DFT results

formula & system & theory & remark & rise of the departing fragment at 140.83 fs [Å] & rise of the departing fragment at 182.83 fs [Å] & rise of the departing fragment at 245.82 fs [Å] & rise of the departing fragment at 314.82 fs [Å] \\
\hline
initially clean monoclinic HfO2(-111) with 3.1 S per nm² substituted for O & recoil ejection of HfS from the surface, kick along the outward normal to the group HfS as a whole with ligands that it shared with its neighbours, which has 4 Hf-O, 1 Hf-S and 1 S-Hf bonds to the surface and whose Hf lies 1.48 Å below the highest atom, 1.31 nm² cell at 0 K, one trajectory after a recoil of 17.27 eV, the departing fragment being the kicked atoms with any ligands that hung on them, less any that have broken away & r²SCAN molecular dynamics & may be off, as the trajectory didn't conserve energy well & 3.51 & 4.02 & 4.52 & 5.02 \\